According to SOGGA, orthorhombic Li3Cu in Pmm2 has a computed band gap of 0.00 eV. According to TPSSh, wurtzite CdSe (+1.5% uniaxial deformation along [11-20], cell otherwise fixed) has a computed band gap of 1.36 eV. In experiments on CdSe (P63mc), the band gap is 1.75 eV (n-type).